Computed values

compound, symmetry, case, theory, remark, result
Pt₃S₂Se₄, No. 12, -, PBE+D3(BJ), doubtful, density of states within about 0.2 eV of the Fermi energy 0.144 states/eV per atom
molybdenum ditelluride, -, sheet, HSE06@PBE, -, ionization potential 4.93 eV
WMoSe4, P21/m, -, optB88-vdW, doubtful: it includes the strain energy of another functional's geometry, E_f -0.51 eV atom⁻¹
Pb2HfTiO6, Imm2, -, PBEsol+U, doubtful, effective mass of electrons 0.92 m_0
In2GaP3, Imm2, -, PBEsol+D3, -, directional harmonic mean hole mass ⟨1/mh*⟩⁻¹ 0.156 m_0
La₃YO₆, No. 8, -, HSE06@PBE, -, calculated Eg^dir 5.778 eV
In₂GaAlAs₄, No. 25, +2.4% biaxial strain in the (010) plane, GGA-PBEsol, -, maximum first-shell bond length around gallium 2.525 angstrom; out-of-plane strain normal to (010) -1.435 %
ordered GaP₀.₅As₀.₅, No. 156, +0.8% biaxial strain in the (0001) plane, MACE-MPA-0+D3(BJ) (machine-learned potential), -, softest optical mode frequency at q = 0 (negative if unstable) 79.20 cm-1
zinc tin nitride, No. 156, -, PET-OMat-S (machine-learned potential), without LO-TO splitting, highest phonon wavenumber at q = 0 (without LO–TO splitting) 593 cm-1
NbRuMo, No. 156, -, WC, -, calculated band gap 0.00 eV
NaAuCl₂, No. 123, -, revPBE, -, E_f -0.79 eV atom⁻¹
ordered CdTe₀.₅Se₀.₅, No. 115, "-3.6% biaxial strain in the (110) plane, other dimensions held", mBJ, -, effective mass of electrons 0.16 m_0